First-principles data

trigonal ZnSiN2 (P3m1, trigonal), +2% biaxial strain parallel to (0001), zero out-of-plane strain | PET-OMat-S (machine-learned potential) | E_strained − E_unstrained: 10.29 meV atom⁻¹ | average in-plane normal stress (+ tensile, − compressive): 7.357 GPa
B3 AlAs, uniaxial [110] strain of -3% | DFT-LDA | E_strained − E_unstrained: 7.289 meV atom⁻¹ | σ_uniaxial (tensile > 0): -3.511 GPa
fcc Ir (Fm-3m), +3% biaxial strain in the (001) plane | GFN1-xTB (tight binding) | E_strained − E_unstrained: 30.19 meV atom⁻¹ | average in-plane normal stress (+ tensile, − compressive): 9.854 GPa
trigonal AlBPSb (P3m1, trigonal), uniaxial [0001] strain of +2.4% | r²SCAN | E_strained − E_unstrained: 7.546 meV atom⁻¹ | σ_uniaxial (tensile > 0): 5.090 GPa
rutile ZnF2 (P42/mnm), +3% biaxial strain in the (001) plane, other dimensions held | PET-OMAD-S (machine-learned potential) | E_strained − E_unstrained: 12.50 meV atom⁻¹ | average in-plane normal stress (+ tensile, − compressive): 5.191 GPa
trigonal GaAl2N3 (P3m1, trigonal), -3% biaxial strain parallel to (0001), zero out-of-plane strain | PET-OMAD-S+D3(BJ) (machine-learned potential) | E_strained − E_unstrained: 31.88 meV atom⁻¹ | average in-plane normal stress (+ tensile, − compressive): -17.11 GPa
wurtzite ZnS (P63mc), +0.75% biaxial strain in the (0001) plane | Stillinger-Weber (force field) | E_strained − E_unstrained: 0.622 meV atom⁻¹ | average in-plane normal stress (+ tensile, − compressive): 0.681 GPa
rhombohedral ordered Mg0.5Zn0.5O (R-3m, rhombohedral), biaxially strained by +1.5% in the (0001) plane | rigid-ion Morse (force field) | E_strained − E_unstrained: 4.636 meV atom⁻¹ | average in-plane normal stress (+ tensile, − compressive): 5.199 GPa
3C-SiC (F-43m), +4.5% uniaxial strain along [111], other dimensions held | CHGNet 0.3.0 (machine-learned potential) | E_strained − E_unstrained: 20.70 meV atom⁻¹ | σ_uniaxial (tensile > 0): 14.17 GPa
tetragonal Bi2O2Se (I4/mmm, tetragonal), +2.25% biaxial strain parallel to (001), zero out-of-plane strain | PBE+D4 | E_strained − E_unstrained: 13.07 meV atom⁻¹ | average in-plane normal stress (+ tensile, − compressive): 4.716 GPa
orthorhombic ordered Si0.5Ge0.25Sn0.25 (Fmm2, orthorhombic), uniaxial [010] strain of -0.5% | GGA-PBE | E_strained − E_unstrained: 0.156 meV atom⁻¹ | σ_uniaxial (tensile > 0): -0.353 GPa
rock-salt ScS (Fm-3m), +2.4% uniaxial strain along [001] | PET-MAD-S 1.6 (machine-learned potential) | E_strained − E_unstrained: 6.689 meV atom⁻¹ | σ_uniaxial (tensile > 0): 4.862 GPa
rhombohedral AlBAs2 (R3m, rhombohedral), biaxially strained by +1.6% in the (0001) plane | PBEsol+D3(BJ) | E_strained − E_unstrained: 5.035 meV atom⁻¹ | average in-plane normal stress (+ tensile, − compressive): 2.904 GPa
trigonal Li2ZrN2 (P-3m1, trigonal), uniaxial [11-20] strain of +1% | PET-OMat-S (machine-learned potential) | E_strained − E_unstrained: 1.015 meV atom⁻¹ | σ_uniaxial (tensile > 0): 3.152 GPa
rhombohedral GeTe, +1.5% biaxial strain parallel to (0001), zero out-of-plane strain | GGA-PBEsol | E_strained − E_unstrained: 4.453 meV atom⁻¹ | average in-plane normal stress (+ tensile, − compressive): 1.742 GPa
γ-TiAl, biaxially strained by -3% in the (001) plane | PET-OMAD-S (machine-learned potential) | E_strained − E_unstrained: 14.60 meV atom⁻¹ | average in-plane normal stress (+ tensile, − compressive): -5.104 GPa
wurtzite AlN (P63mc), +2.4% biaxial strain in the (0001) plane | WC | E_strained − E_unstrained: 16.07 meV atom⁻¹ | average in-plane normal stress (+ tensile, − compressive): 9.769 GPa
Au (Fm-3m), +3% biaxial strain in the (110) plane | EAM (force field) | E_strained − E_unstrained: 16.07 meV atom⁻¹ | average in-plane normal stress (+ tensile, − compressive): 5.032 GPa
tetragonal TiSiC2 (P-4m2, tetragonal), -2.4% biaxial strain parallel to (110), zero out-of-plane strain | GGA-PBEsol | E_strained − E_unstrained: 18.17 meV atom⁻¹ | average in-plane normal stress (+ tensile, − compressive): -10.70 GPa
rhombohedral C (R-3m, rhombohedral), biaxially strained by -4.5% in the (0001) plane | DFT-LDA | E_strained − E_unstrained: 159.6 meV atom⁻¹ | average in-plane normal stress (+ tensile, − compressive): -71.63 GPa
rhombohedral NaInO2 (R-3m, rhombohedral), uniaxial [0001] strain of +0.5% | GGA-PBEsol | E_strained − E_unstrained: 0.082 meV atom⁻¹ | σ_uniaxial (tensile > 0): 0.653 GPa
NaCl-type SrSe, biaxially strained by +3% in the (001) plane | r²SCAN | E_strained − E_unstrained: 16.93 meV atom⁻¹ | average in-plane normal stress (+ tensile, − compressive): 2.830 GPa
rhombohedral GaBP2 (R3m, rhombohedral), uniaxial [11-20] strain of +4.5%, laterally clamped | GGA-PBEsol | E_strained − E_unstrained: 18.46 meV atom⁻¹ | σ_uniaxial (tensile > 0): 8.224 GPa
tetragonal ordered ZnS0.5Te0.5 (P-4m2, tetragonal), biaxially strained by +1.5% in the (001) plane | Stillinger-Weber (force field) | E_strained − E_unstrained: 4.140 meV atom⁻¹ | average in-plane normal stress (+ tensile, − compressive): 1.766 GPa